First-principles data

With SevenNet-0 (machine-learned potential), we obtain for ordered YSb0.2As0.8 in Immm a lowest optical phonon at the zone centre (negative if imaginary) of 56.60 cm⁻¹.

Calculations on ScSb2Se2S2Br in C2/m (+2% [010] uniaxial strain) with LDA yield a lowest optical phonon at the zone centre (negative if imaginary) of 48.29 cm⁻¹.